Relaxed structures from a DFT study of Mo(PF3)6 adsorbed on Si-terminated tetragonal MoSi2(112) precovered with 1.8 PF3 per nm²

They can include metastable forms and reference structures, such as a clean host or a free molecule. Learned potentials proposed many of the starting structures, and made any amorphous part.

A slab (F9Mo32P3Si80), relaxed in rev-vdW-DF2 with the first 64 atoms held:
124
Lattice="12.8556 0 0 -0.0108 12.8556 0 0 0 25" pbc="T T F"
Si 0.033 0.033 6
Si 6.461 0.033 6
Si 3.244 3.247 6
Si 9.672 3.247 6
Si 0.028 6.461 6
Si 6.456 6.461 6
Si 3.239 9.675 6
Si 9.667 9.675 6
Si 4.03 0.817 6.673
Si 10.458 0.817 6.673
Si 0.814 4.031 6.673
Si 7.242 4.031 6.673
Si 4.025 7.245 6.673
Si 10.453 7.245 6.673
Si 0.808 10.459 6.673
Si 7.236 10.459 6.673
Mo 1.63 1.631 7.321
Mo 8.058 1.631 7.321
Mo 4.841 4.845 7.321
Mo 11.269 4.845 7.321
Mo 1.624 8.059 7.321
Mo 8.052 8.059 7.321
Mo 4.836 11.273 7.321
Mo 11.263 11.273 7.321
Si 5.657 2.445 7.968
Si 12.085 2.445 7.968
Si 2.44 5.659 7.968
Si 8.868 5.659 7.968
Si 5.652 8.873 7.968
Si 12.079 8.873 7.968
Si 2.435 12.087 7.968
Si 8.863 12.087 7.968
Si 0.015 0.015 8.641
Si 6.443 0.015 8.641
Si 3.226 3.229 8.641
Si 9.654 3.229 8.641
Si 0.01 6.443 8.641
Si 6.438 6.443 8.641
Si 3.221 9.657 8.641
Si 9.649 9.657 8.641
Mo 4.042 0.829 9.289
Mo 10.47 0.829 9.289
Mo 0.826 4.043 9.289
Mo 7.253 4.043 9.289
Mo 4.037 7.257 9.289
Mo 10.465 7.257 9.289
Mo 0.82 10.471 9.289
Mo 7.248 10.471 9.289
Si 1.642 1.643 9.937
Si 8.069 1.643 9.937
Si 4.853 4.857 9.937
Si 11.281 4.857 9.937
Si 1.636 8.071 9.937
Si 8.064 8.071 9.937
Si 4.847 11.285 9.937
Si 11.275 11.285 9.937
Si 5.639 2.427 10.609
Si 12.066 2.427 10.609
Si 2.422 5.641 10.609
Si 8.85 5.641 10.609
Si 5.633 8.855 10.609
Si 12.061 8.855 10.609
Si 2.417 12.069 10.609
Si 8.845 12.069 10.609
Mo 6.485 0.011 11.269
Mo 3.209 3.245 11.337
Mo 9.688 3.242 11.265
Mo 0.033 6.45 11.261
Mo 6.445 6.457 11.254
Mo 3.236 9.651 11.254
Mo 9.657 9.685 11.285
Mo 12.846 0.042 11.362
Si 10.353 0.891 11.789
Si 0.752 4.118 11.787
Si 4.08 0.796 11.924
Si 7.256 4.019 11.882
Si 4.032 7.241 11.925
Si 10.464 7.226 11.895
Si 0.845 10.44 11.901
Si 7.215 10.47 11.861
Si 1.701 1.498 12.556
Si 8.078 7.999 12.631
Si 11.307 11.106 12.574
Si 4.883 4.875 12.691
Si 1.658 8.049 12.708
Si 4.863 11.245 12.719
Si 8.073 1.637 12.795
Si 11.265 4.85 12.773
Mo 5.624 8.822 13.117
Mo 5.659 2.401 13.15
Mo 8.824 5.629 13.161
Mo 12.057 8.8 13.159
Mo 2.44 12.005 13.168
Mo 12.016 2.406 13.323
Mo 2.407 5.639 13.293
Mo 8.768 12.009 13.344
Si 6.413 0.026 13.806
Si 9.575 3.245 13.832
Si 0.025 6.425 13.832
Si 6.464 6.415 13.845
Si 3.297 9.626 13.848
Si 9.777 9.571 13.882
Si 0.34 0.025 14.041
Si 10.935 0.188 13.975
Si 3.53 3.252 13.984
Si 1.275 3.469 13.994
Si 7.451 9.851 14.322
Si 0.981 10.081 14.432
Si 4.176 0.497 14.53
Si 7.181 3.994 14.452
Si 10.559 6.983 14.463
Si 4.226 7.275 14.546
P 11.888 2.653 15.665
P 2.474 5.826 15.71
P 8.589 12.335 15.682
F 8.355 0.92 16.281
F 11.559 4.045 16.331
F 1.377 4.856 16.416
F 10.867 1.792 16.526
F 1.994 7.098 16.528
F 0.297 2.29 16.563
F 7.479 11.613 16.573
F 9.808 11.922 16.62
F 3.637 5.287 16.655

A slab (F9Mo32P3Si80), relaxed in rev-vdW-DF2 with the first 64 atoms held:
124
Lattice="12.8556 0 0 -0.0108 12.8556 0 0 0 25" pbc="T T F"
Si 0.033 0.033 6
Si 6.461 0.033 6
Si 3.244 3.247 6
Si 9.672 3.247 6
Si 0.028 6.461 6
Si 6.456 6.461 6
Si 3.239 9.675 6
Si 9.667 9.675 6
Si 4.03 0.817 6.673
Si 10.458 0.817 6.673
Si 0.814 4.031 6.673
Si 7.242 4.031 6.673
Si 4.025 7.245 6.673
Si 10.453 7.245 6.673
Si 0.808 10.459 6.673
Si 7.236 10.459 6.673
Mo 1.63 1.631 7.321
Mo 8.058 1.631 7.321
Mo 4.841 4.845 7.321
Mo 11.269 4.845 7.321
Mo 1.624 8.059 7.321
Mo 8.052 8.059 7.321
Mo 4.836 11.273 7.321
Mo 11.263 11.273 7.321
Si 5.657 2.445 7.968
Si 12.085 2.445 7.968
Si 2.44 5.659 7.968
Si 8.868 5.659 7.968
Si 5.652 8.873 7.968
Si 12.079 8.873 7.968
Si 2.435 12.087 7.968
Si 8.863 12.087 7.968
Si 0.015 0.015 8.641
Si 6.443 0.015 8.641
Si 3.226 3.229 8.641
Si 9.654 3.229 8.641
Si 0.01 6.443 8.641
Si 6.438 6.443 8.641
Si 3.221 9.657 8.641
Si 9.649 9.657 8.641
Mo 4.042 0.829 9.289
Mo 10.47 0.829 9.289
Mo 0.826 4.043 9.289
Mo 7.253 4.043 9.289
Mo 4.037 7.257 9.289
Mo 10.465 7.257 9.289
Mo 0.82 10.471 9.289
Mo 7.248 10.471 9.289
Si 1.642 1.643 9.937
Si 8.069 1.643 9.937
Si 4.853 4.857 9.937
Si 11.281 4.857 9.937
Si 1.636 8.071 9.937
Si 8.064 8.071 9.937
Si 4.847 11.285 9.937
Si 11.275 11.285 9.937
Si 5.639 2.427 10.609
Si 12.066 2.427 10.609
Si 2.422 5.641 10.609
Si 8.85 5.641 10.609
Si 5.633 8.855 10.609
Si 12.061 8.855 10.609
Si 2.417 12.069 10.609
Si 8.845 12.069 10.609
Mo 6.481 0.022 11.272
Mo 12.853 0.028 11.338
Mo 3.23 3.235 11.253
Mo 9.675 3.241 11.262
Mo 0.024 6.448 11.267
Mo 6.457 6.447 11.268
Mo 3.234 9.666 11.266
Mo 9.649 9.682 11.306
Si 10.394 0.903 11.797
Si 4.026 7.24 11.808
Si 4.044 0.804 11.873
Si 0.826 4.035 11.943
Si 7.243 4.019 11.877
Si 10.465 7.232 11.874
Si 0.834 10.458 11.878
Si 7.181 10.483 11.851
Si 8.074 7.978 12.621
Si 11.3 11.133 12.59
Si 1.668 1.661 12.693
Si 4.852 4.828 12.697
Si 11.299 4.838 12.724
Si 1.661 8.045 12.687
Si 8.052 1.63 12.782
Si 4.857 11.254 12.768
Mo 2.439 5.642 13.117
Mo 5.611 2.426 13.162
Mo 8.828 5.611 13.17
Mo 5.595 8.793 13.156
Mo 12.056 8.796 13.183
Mo 2.431 12.034 13.168
Mo 12.046 2.417 13.283
Mo 8.759 12.012 13.346
Si 6.345 0.028 13.824
Si 3.242 3.223 13.844
Si 9.658 3.212 13.835
Si 0.095 6.42 13.86
Si 6.494 6.425 13.861
Si 3.312 9.639 13.881
Si 9.792 9.592 13.913
Si 0.299 0.041 13.976
Si 10.888 0.244 14.018
Si 4.149 7 14.324
Si 7.47 9.837 14.251
Si 3.963 0.788 14.413
Si 7.304 3.843 14.412
Si 10.598 6.916 14.383
Si 1.01 10.079 14.366
Si 1.004 4.1 14.568
P 12.161 2.602 15.703
P 8.571 12.307 15.679
F 8.366 0.88 16.318
F 11.088 1.584 16.402
F 11.632 3.84 16.55
F 7.441 11.571 16.54
F 0.478 2.066 16.642
P 4.685 6.64 16.595
F 9.771 11.843 16.616
F 4.571 5.125 16.991
F 6.024 7.025 17.332
F 3.657 7.246 17.622

A slab (F9Mo32P3Si80), relaxed in rev-vdW-DF2 with the first 64 atoms held:
124
Lattice="12.8556 0 0 -0.0108 12.8556 0 0 0 25" pbc="T T F"
Si 0.033 0.033 6
Si 6.461 0.033 6
Si 3.244 3.247 6
Si 9.672 3.247 6
Si 0.028 6.461 6
Si 6.456 6.461 6
Si 3.239 9.675 6
Si 9.667 9.675 6
Si 4.03 0.817 6.673
Si 10.458 0.817 6.673
Si 0.814 4.031 6.673
Si 7.242 4.031 6.673
Si 4.025 7.245 6.673
Si 10.453 7.245 6.673
Si 0.808 10.459 6.673
Si 7.236 10.459 6.673
Mo 1.63 1.631 7.321
Mo 8.058 1.631 7.321
Mo 4.841 4.845 7.321
Mo 11.269 4.845 7.321
Mo 1.624 8.059 7.321
Mo 8.052 8.059 7.321
Mo 4.836 11.273 7.321
Mo 11.263 11.273 7.321
Si 5.657 2.445 7.968
Si 12.085 2.445 7.968
Si 2.44 5.659 7.968
Si 8.868 5.659 7.968
Si 5.652 8.873 7.968
Si 12.079 8.873 7.968
Si 2.435 12.087 7.968
Si 8.863 12.087 7.968
Si 0.015 0.015 8.641
Si 6.443 0.015 8.641
Si 3.226 3.229 8.641
Si 9.654 3.229 8.641
Si 0.01 6.443 8.641
Si 6.438 6.443 8.641
Si 3.221 9.657 8.641
Si 9.649 9.657 8.641
Mo 4.042 0.829 9.289
Mo 10.47 0.829 9.289
Mo 0.826 4.043 9.289
Mo 7.253 4.043 9.289
Mo 4.037 7.257 9.289
Mo 10.465 7.257 9.289
Mo 0.82 10.471 9.289
Mo 7.248 10.471 9.289
Si 1.642 1.643 9.937
Si 8.069 1.643 9.937
Si 4.853 4.857 9.937
Si 11.281 4.857 9.937
Si 1.636 8.071 9.937
Si 8.064 8.071 9.937
Si 4.847 11.285 9.937
Si 11.275 11.285 9.937
Si 5.639 2.427 10.609
Si 12.066 2.427 10.609
Si 2.422 5.641 10.609
Si 8.85 5.641 10.609
Si 5.633 8.855 10.609
Si 12.061 8.855 10.609
Si 2.417 12.069 10.609
Si 8.845 12.069 10.609
Mo 0.015 0.019 11.289
Mo 6.476 0.024 11.323
Mo 3.25 3.223 11.292
Mo 9.651 3.245 11.257
Mo 0.022 6.448 11.27
Mo 6.453 6.451 11.259
Mo 3.242 9.669 11.264
Mo 9.65 9.693 11.305
Si 10.403 0.872 11.795
Si 0.816 4.028 11.806
Si 4.018 7.238 11.848
Si 4.019 0.837 11.86
Si 7.243 4.032 11.931
Si 10.47 7.249 11.873
Si 0.81 10.444 11.857
Si 7.221 10.47 11.884
Si 8.066 7.996 12.628
Si 1.64 1.61 12.688
Si 4.859 4.849 12.728
Si 11.285 4.847 12.696
Si 1.655 8.042 12.711
Si 4.855 11.195 12.663
Si 11.314 11.209 12.669
Si 8.074 1.683 12.79
Mo 8.853 5.635 13.14
Mo 12.066 2.431 13.15
Mo 2.405 5.632 13.152
Mo 5.593 8.791 13.168
Mo 12.048 8.812 13.172
Mo 2.394 12.002 13.154
Mo 5.569 2.413 13.326
Mo 8.809 12.034 13.381
Si 6.488 6.391 13.85
Si 6.502 0.029 13.868
Si 9.739 3.209 13.862
Si 3.196 3.264 13.851
Si 0.075 6.425 13.876
Si 3.29 9.612 13.87
Si 9.781 9.59 13.89
Si 0.215 12.852 13.924
Si 10.853 0.474 14.108
Si 4.186 0.302 14.292
Si 0.849 3.91 14.311
Si 4.133 6.968 14.348
Si 7.453 9.825 14.339
Si 10.578 6.951 14.394
Si 0.973 10.101 14.36
Si 7.514 3.971 14.522
P 5.567 2.712 15.72
P 8.853 12.192 15.743
F 8.993 0.743 16.465
F 4.367 1.904 16.492
F 5.213 4.075 16.458
P 1.173 3.715 16.625
F 10.018 11.467 16.552
F 6.655 2.133 16.725
F 7.668 11.658 16.664
F 1.23 2.229 17.116
F 2.366 4.329 17.436
F 12.826 4.232 17.492

A slab (F9Mo32P3Si80), relaxed in rev-vdW-DF2 with the first 64 atoms held:
124
Lattice="12.8556 0 0 -0.0108 12.8556 0 0 0 25" pbc="T T F"
Si 0.033 0.033 6
Si 6.461 0.033 6
Si 3.244 3.247 6
Si 9.672 3.247 6
Si 0.028 6.461 6
Si 6.456 6.461 6
Si 3.239 9.675 6
Si 9.667 9.675 6
Si 4.03 0.817 6.673
Si 10.458 0.817 6.673
Si 0.814 4.031 6.673
Si 7.242 4.031 6.673
Si 4.025 7.245 6.673
Si 10.453 7.245 6.673
Si 0.808 10.459 6.673
Si 7.236 10.459 6.673
Mo 1.63 1.631 7.321
Mo 8.058 1.631 7.321
Mo 4.841 4.845 7.321
Mo 11.269 4.845 7.321
Mo 1.624 8.059 7.321
Mo 8.052 8.059 7.321
Mo 4.836 11.273 7.321
Mo 11.263 11.273 7.321
Si 5.657 2.445 7.968
Si 12.085 2.445 7.968
Si 2.44 5.659 7.968
Si 8.868 5.659 7.968
Si 5.652 8.873 7.968
Si 12.079 8.873 7.968
Si 2.435 12.087 7.968
Si 8.863 12.087 7.968
Si 0.015 0.015 8.641
Si 6.443 0.015 8.641
Si 3.226 3.229 8.641
Si 9.654 3.229 8.641
Si 0.01 6.443 8.641
Si 6.438 6.443 8.641
Si 3.221 9.657 8.641
Si 9.649 9.657 8.641
Mo 4.042 0.829 9.289
Mo 10.47 0.829 9.289
Mo 0.826 4.043 9.289
Mo 7.253 4.043 9.289
Mo 4.037 7.257 9.289
Mo 10.465 7.257 9.289
Mo 0.82 10.471 9.289
Mo 7.248 10.471 9.289
Si 1.642 1.643 9.937
Si 8.069 1.643 9.937
Si 4.853 4.857 9.937
Si 11.281 4.857 9.937
Si 1.636 8.071 9.937
Si 8.064 8.071 9.937
Si 4.847 11.285 9.937
Si 11.275 11.285 9.937
Si 5.639 2.427 10.609
Si 12.066 2.427 10.609
Si 2.422 5.641 10.609
Si 8.85 5.641 10.609
Si 5.633 8.855 10.609
Si 12.061 8.855 10.609
Si 2.417 12.069 10.609
Si 8.845 12.069 10.609
Mo 6.481 0.022 11.271
Mo 12.853 0.028 11.337
Mo 3.23 3.235 11.253
Mo 9.676 3.24 11.262
Mo 0.024 6.448 11.267
Mo 6.457 6.447 11.269
Mo 3.234 9.666 11.266
Mo 9.649 9.682 11.306
Si 10.394 0.903 11.798
Si 4.025 7.241 11.808
Si 4.044 0.804 11.873
Si 0.826 4.035 11.943
Si 7.244 4.019 11.877
Si 10.465 7.232 11.874
Si 0.834 10.458 11.878
Si 7.181 10.483 11.851
Si 8.074 7.978 12.621
Si 11.3 11.134 12.59
Si 1.668 1.661 12.694
Si 4.852 4.827 12.695
Si 11.299 4.838 12.724
Si 1.661 8.045 12.687
Si 8.052 1.63 12.781
Si 4.857 11.254 12.768
Mo 2.438 5.642 13.118
Mo 5.611 2.426 13.162
Mo 8.828 5.611 13.17
Mo 5.596 8.793 13.156
Mo 12.055 8.796 13.183
Mo 2.43 12.034 13.168
Mo 12.046 2.417 13.282
Mo 8.759 12.013 13.346
Si 6.344 0.028 13.824
Si 3.241 3.224 13.844
Si 9.657 3.212 13.835
Si 0.095 6.42 13.86
Si 6.496 6.425 13.862
Si 3.313 9.638 13.881
Si 9.792 9.593 13.913
Si 0.298 0.04 13.975
Si 10.887 0.244 14.019
Si 4.152 6.997 14.322
Si 7.47 9.837 14.252
Si 3.961 0.791 14.412
Si 7.304 3.843 14.412
Si 10.598 6.917 14.383
Si 1.011 10.078 14.366
Si 1 4.102 14.568
P 12.161 2.601 15.703
P 8.569 12.307 15.679
F 8.368 0.881 16.318
F 11.089 1.58 16.401
F 7.437 11.575 16.54
F 0.479 2.065 16.642
F 11.63 3.837 16.55
P 4.677 6.669 16.6
F 9.768 11.841 16.617
F 4.554 5.163 17.023
F 6.014 7.06 17.336
F 3.648 7.3 17.61

A slab (F27Mo33P9Si80), relaxed in rev-vdW-DF2 with the first 64 atoms held:
149
Lattice="12.8556 0 0 -0.0108 12.8556 0 0 0 30" pbc="T T F"
Si 0.033 0.033 6
Si 6.461 0.033 6
Si 3.244 3.247 6
Si 9.672 3.247 6
Si 0.028 6.461 6
Si 6.456 6.461 6
Si 3.239 9.675 6
Si 9.667 9.675 6
Si 4.03 0.817 6.673
Si 10.458 0.817 6.673
Si 0.814 4.031 6.673
Si 7.242 4.031 6.673
Si 4.025 7.245 6.673
Si 10.453 7.245 6.673
Si 0.808 10.459 6.673
Si 7.236 10.459 6.673
Mo 1.63 1.631 7.321
Mo 8.058 1.631 7.321
Mo 4.841 4.845 7.321
Mo 11.269 4.845 7.321
Mo 1.624 8.059 7.321
Mo 8.052 8.059 7.321
Mo 4.836 11.273 7.321
Mo 11.263 11.273 7.321
Si 5.657 2.445 7.968
Si 12.085 2.445 7.968
Si 2.44 5.659 7.968
Si 8.868 5.659 7.968
Si 5.652 8.873 7.968
Si 12.079 8.873 7.968
Si 2.435 12.087 7.968
Si 8.863 12.087 7.968
Si 0.015 0.015 8.641
Si 6.443 0.015 8.641
Si 3.226 3.229 8.641
Si 9.654 3.229 8.641
Si 0.01 6.443 8.641
Si 6.438 6.443 8.641
Si 3.221 9.657 8.641
Si 9.649 9.657 8.641
Mo 4.042 0.829 9.289
Mo 10.47 0.829 9.289
Mo 0.826 4.043 9.289
Mo 7.253 4.043 9.289
Mo 4.037 7.257 9.289
Mo 10.465 7.257 9.289
Mo 0.82 10.471 9.289
Mo 7.248 10.471 9.289
Si 1.642 1.643 9.937
Si 8.069 1.643 9.937
Si 4.853 4.857 9.937
Si 11.281 4.857 9.937
Si 1.636 8.071 9.937
Si 8.064 8.071 9.937
Si 4.847 11.285 9.937
Si 11.275 11.285 9.937
Si 5.639 2.427 10.609
Si 12.066 2.427 10.609
Si 2.422 5.641 10.609
Si 8.85 5.641 10.609
Si 5.633 8.855 10.609
Si 12.061 8.855 10.609
Si 2.417 12.069 10.609
Si 8.845 12.069 10.609
Mo 0.036 0.029 11.251
Mo 6.452 0.016 11.258
Mo 9.671 3.237 11.258
Mo 3.233 3.254 11.297
Mo 0.043 6.434 11.305
Mo 3.249 9.671 11.265
Mo 9.647 9.66 11.26
Mo 6.414 6.47 11.367
Si 10.456 7.238 11.816
Si 3.936 7.334 11.797
Si 4.041 0.803 11.883
Si 10.47 0.812 11.871
Si 0.782 4.034 11.865
Si 7.271 4.021 11.892
Si 0.816 10.449 11.864
Si 7.244 10.476 11.886
Si 1.649 1.558 12.633
Si 4.881 4.682 12.577
Si 8.096 1.616 12.698
Si 11.283 4.798 12.696
Si 8.091 8.083 12.668
Si 4.84 11.274 12.72
Si 11.285 11.286 12.725
Si 1.629 8.078 12.806
Mo 12.046 8.857 13.148
Mo 8.855 12.07 13.127
Mo 5.636 2.365 13.173
Mo 12.031 2.373 13.152
Mo 8.877 5.602 13.166
Mo 2.39 12.047 13.165
Mo 5.625 8.862 13.332
Mo 2.341 5.578 13.352
Si 0.021 0.008 13.845
Si 12.825 6.493 13.849
Si 3.172 9.664 13.848
Si 6.491 12.839 13.849
Si 3.356 3.142 13.897
Si 9.739 3.207 13.866
Si 9.712 9.624 13.861
Si 6.776 6.498 14.033
Si 4.507 6.63 13.975
Si 1.03 3.419 14.299
Si 10.521 7.089 14.336
Si 4.169 0.503 14.419
Si 10.469 0.661 14.437
Si 7.426 3.648 14.395
Si 0.706 10.454 14.387
Si 7.456 10.455 14.391
P 2.19 5.883 15.687
P 5.573 9.024 15.713
F 1.983 7.319 16.317
F 4.549 8.09 16.515
F 5.17 10.359 16.47
F 1.063 5.172 16.582
F 3.398 5.423 16.617
F 6.812 8.618 16.633
P 10.833 7.226 16.665
F 7.862 0.881 16.912
F 10.783 10.889 16.937
F 12.625 12.387 17.208
F 9.801 3.007 17.336
F 12.083 7.886 17.339
F 12.088 2.334 17.403
F 10.819 5.843 17.399
F 9.686 7.955 17.446
F 7.97 11.423 17.492
P 11.453 11.77 18.069
P 8.197 12.836 18.16
P 10.808 2.289 18.319
F 12.291 10.611 18.74
F 6.807 0.096 18.882
F 11.153 3.546 19.214
Mo 10.158 0.314 19.471
F 7.851 2.721 20.189
F 9.876 9.833 20.264
F 0.38 1.501 20.436
P 9.485 11.289 20.736
P 12.054 0.543 20.866
P 8.873 1.725 20.869
F 7.949 11.022 20.977
F 0.057 12.122 21.19
F 9.587 2.768 21.809
F 7.892 1.107 21.939
F 9.959 11.162 22.237
F 11.885 1.058 22.346

A slab (F27Mo33P9Si80), relaxed in rev-vdW-DF2 with the first 64 atoms held:
149
Lattice="12.8556 0 0 -0.0108 12.8556 0 0 0 30" pbc="T T F"
Si 0.033 0.033 6
Si 6.461 0.033 6
Si 3.244 3.247 6
Si 9.672 3.247 6
Si 0.028 6.461 6
Si 6.456 6.461 6
Si 3.239 9.675 6
Si 9.667 9.675 6
Si 4.03 0.817 6.673
Si 10.458 0.817 6.673
Si 0.814 4.031 6.673
Si 7.242 4.031 6.673
Si 4.025 7.245 6.673
Si 10.453 7.245 6.673
Si 0.808 10.459 6.673
Si 7.236 10.459 6.673
Mo 1.63 1.631 7.321
Mo 8.058 1.631 7.321
Mo 4.841 4.845 7.321
Mo 11.269 4.845 7.321
Mo 1.624 8.059 7.321
Mo 8.052 8.059 7.321
Mo 4.836 11.273 7.321
Mo 11.263 11.273 7.321
Si 5.657 2.445 7.968
Si 12.085 2.445 7.968
Si 2.44 5.659 7.968
Si 8.868 5.659 7.968
Si 5.652 8.873 7.968
Si 12.079 8.873 7.968
Si 2.435 12.087 7.968
Si 8.863 12.087 7.968
Si 0.015 0.015 8.641
Si 6.443 0.015 8.641
Si 3.226 3.229 8.641
Si 9.654 3.229 8.641
Si 0.01 6.443 8.641
Si 6.438 6.443 8.641
Si 3.221 9.657 8.641
Si 9.649 9.657 8.641
Mo 4.042 0.829 9.289
Mo 10.47 0.829 9.289
Mo 0.826 4.043 9.289
Mo 7.253 4.043 9.289
Mo 4.037 7.257 9.289
Mo 10.465 7.257 9.289
Mo 0.82 10.471 9.289
Mo 7.248 10.471 9.289
Si 1.642 1.643 9.937
Si 8.069 1.643 9.937
Si 4.853 4.857 9.937
Si 11.281 4.857 9.937
Si 1.636 8.071 9.937
Si 8.064 8.071 9.937
Si 4.847 11.285 9.937
Si 11.275 11.285 9.937
Si 5.639 2.427 10.609
Si 12.066 2.427 10.609
Si 2.422 5.641 10.609
Si 8.85 5.641 10.609
Si 5.633 8.855 10.609
Si 12.061 8.855 10.609
Si 2.417 12.069 10.609
Si 8.845 12.069 10.609
Mo 0.026 0.018 11.268
Mo 6.456 0.02 11.254
Mo 3.245 3.244 11.255
Mo 9.659 3.231 11.289
Mo 0.022 6.453 11.256
Mo 6.438 6.467 11.316
Mo 3.245 9.652 11.302
Mo 9.651 9.67 11.258
Si 4.023 0.821 11.846
Si 7.241 4.04 11.828
Si 10.448 7.249 11.85
Si 0.805 10.449 11.815
Si 10.476 0.821 11.866
Si 0.803 4.022 11.853
Si 3.994 7.272 11.854
Si 7.237 10.472 11.885
Si 4.852 4.765 12.63
Si 1.653 1.635 12.739
Si 8.063 1.596 12.658
Si 11.304 4.84 12.715
Si 1.615 8.017 12.721
Si 8.08 8.07 12.732
Si 4.855 11.283 12.742
Si 11.275 11.266 12.704
Mo 8.851 12.071 13.146
Mo 5.624 2.394 13.178
Mo 12.046 2.401 13.171
Mo 2.383 5.583 13.152
Mo 8.847 5.62 13.173
Mo 12.045 8.83 13.175
Mo 2.403 12.07 13.151
Mo 5.572 8.836 13.359
Si 0.059 0.003 13.865
Si 3.28 3.195 13.858
Si 9.75 3.24 13.892
Si 0.078 6.407 13.862
Si 6.589 6.416 13.911
Si 9.733 9.615 13.858
Si 3.178 9.697 13.861
Si 6.487 12.844 13.851
Si 4.243 6.672 14.242
Si 4.129 0.592 14.326
Si 7.441 3.694 14.311
Si 10.606 6.972 14.328
Si 0.821 10.359 14.319
Si 10.531 0.63 14.376
Si 0.918 3.78 14.357
Si 7.488 10.361 14.382
P 5.518 9.033 15.73
F 5.266 10.408 16.486
F 4.374 8.242 16.559
P 1.161 10.458 16.649
P 7.423 4.095 16.666
F 6.696 8.483 16.656
F 1.545 1.263 16.889
F 11.405 4.282 17.081
F 0.751 6.13 17.146
F 6.046 4.627 17.205
F 3.511 2.562 17.27
F 3.018 5.39 17.295
F 2.447 11.036 17.335
F 11.62 1.927 17.395
F 1.065 9.073 17.378
F 0.059 11.247 17.445
F 7.553 2.791 17.533
F 8.4 5.036 17.461
P 2.242 2.055 18.064
P 11.867 3.264 18.194
P 1.722 5.454 18.187
F 2.926 0.814 18.762
F 10.517 3.254 19.022
F 2.092 6.757 18.999
Mo 1.015 3.554 19.431
F 0.093 0.311 19.948
F 11.742 6.128 20.111
F 3.894 5.017 20.627
P 0.347 1.678 20.702
F 4.024 2.653 20.82
P 2.924 3.785 20.809
P 12.698 5.077 20.808
F 11.865 1.709 21.533
F 0.654 6.093 21.702
F 1.292 1.118 21.837
F 11.693 4.577 21.913
F 2.721 3.898 22.369

A slab (F27Mo33P9Si80), relaxed in rev-vdW-DF2 with the first 64 atoms held:
149
Lattice="12.8556 0 0 -0.0108 12.8556 0 0 0 30" pbc="T T F"
Si 0.033 0.033 6
Si 6.461 0.033 6
Si 3.244 3.247 6
Si 9.672 3.247 6
Si 0.028 6.461 6
Si 6.456 6.461 6
Si 3.239 9.675 6
Si 9.667 9.675 6
Si 4.03 0.817 6.673
Si 10.458 0.817 6.673
Si 0.814 4.031 6.673
Si 7.242 4.031 6.673
Si 4.025 7.245 6.673
Si 10.453 7.245 6.673
Si 0.808 10.459 6.673
Si 7.236 10.459 6.673
Mo 1.63 1.631 7.321
Mo 8.058 1.631 7.321
Mo 4.841 4.845 7.321
Mo 11.269 4.845 7.321
Mo 1.624 8.059 7.321
Mo 8.052 8.059 7.321
Mo 4.836 11.273 7.321
Mo 11.263 11.273 7.321
Si 5.657 2.445 7.968
Si 12.085 2.445 7.968
Si 2.44 5.659 7.968
Si 8.868 5.659 7.968
Si 5.652 8.873 7.968
Si 12.079 8.873 7.968
Si 2.435 12.087 7.968
Si 8.863 12.087 7.968
Si 0.015 0.015 8.641
Si 6.443 0.015 8.641
Si 3.226 3.229 8.641
Si 9.654 3.229 8.641
Si 0.01 6.443 8.641
Si 6.438 6.443 8.641
Si 3.221 9.657 8.641
Si 9.649 9.657 8.641
Mo 4.042 0.829 9.289
Mo 10.47 0.829 9.289
Mo 0.826 4.043 9.289
Mo 7.253 4.043 9.289
Mo 4.037 7.257 9.289
Mo 10.465 7.257 9.289
Mo 0.82 10.471 9.289
Mo 7.248 10.471 9.289
Si 1.642 1.643 9.937
Si 8.069 1.643 9.937
Si 4.853 4.857 9.937
Si 11.281 4.857 9.937
Si 1.636 8.071 9.937
Si 8.064 8.071 9.937
Si 4.847 11.285 9.937
Si 11.275 11.285 9.937
Si 5.639 2.427 10.609
Si 12.066 2.427 10.609
Si 2.422 5.641 10.609
Si 8.85 5.641 10.609
Si 5.633 8.855 10.609
Si 12.061 8.855 10.609
Si 2.417 12.069 10.609
Si 8.845 12.069 10.609
Mo 0.025 0.018 11.269
Mo 6.456 0.019 11.254
Mo 3.245 3.244 11.255
Mo 9.659 3.231 11.289
Mo 0.022 6.453 11.256
Mo 6.438 6.467 11.315
Mo 3.245 9.652 11.302
Mo 9.651 9.67 11.258
Si 4.023 0.821 11.846
Si 7.241 4.04 11.827
Si 0.807 10.448 11.814
Si 10.476 0.821 11.866
Si 0.804 4.022 11.853
Si 10.448 7.248 11.85
Si 3.994 7.271 11.855
Si 7.236 10.472 11.883
Si 4.852 4.765 12.63
Si 1.653 1.635 12.739
Si 8.063 1.596 12.658
Si 11.305 4.839 12.715
Si 1.615 8.018 12.723
Si 8.08 8.069 12.732
Si 4.854 11.283 12.742
Si 11.275 11.266 12.702
Mo 8.851 12.071 13.146
Mo 5.624 2.394 13.178
Mo 12.046 2.401 13.172
Mo 2.384 5.583 13.152
Mo 8.847 5.62 13.173
Mo 12.045 8.83 13.174
Mo 2.403 12.07 13.15
Mo 5.572 8.835 13.36
Si 0.058 0.004 13.866
Si 3.281 3.195 13.857
Si 9.75 3.24 13.892
Si 0.079 6.407 13.864
Si 6.588 6.415 13.911
Si 9.735 9.614 13.858
Si 3.176 9.697 13.861
Si 6.488 12.844 13.851
Si 4.243 6.671 14.245
Si 4.13 0.59 14.326
Si 7.441 3.693 14.31
Si 10.607 6.971 14.328
Si 0.814 10.367 14.317
Si 10.529 0.631 14.375
Si 0.92 3.777 14.358
Si 7.489 10.358 14.377
P 5.516 9.033 15.73
F 5.264 10.409 16.484
F 4.374 8.242 16.561
P 1.165 10.422 16.644
P 7.408 4.086 16.667
F 6.696 8.486 16.656
F 1.55 1.217 16.884
F 11.362 4.138 17.075
F 3.473 2.584 17.245
F 6.025 4.611 17.195
F 0.622 6.077 17.201
F 2.908 5.393 17.309
F 1.106 9.017 17.338
F 2.438 11.015 17.344
F 11.613 1.79 17.424
F 7.531 2.774 17.525
F 8.376 5.021 17.481
F 0.045 11.162 17.462
P 2.236 2.026 18.054
P 11.834 3.144 18.206
P 1.624 5.409 18.219
F 2.974 0.806 18.734
F 10.478 3.124 19.025
F 1.972 6.707 19.049
Mo 0.974 3.475 19.444
F 0.258 0.179 19.981
F 11.593 5.944 20.174
F 3.882 4.938 20.566
P 0.35 1.58 20.708
P 2.887 3.737 20.811
P 12.62 4.947 20.846
F 3.963 2.585 20.876
F 11.803 1.533 21.425
F 0.548 6.006 21.713
F 1.231 1.121 21.936
F 11.675 4.399 21.981
F 2.692 3.93 22.364
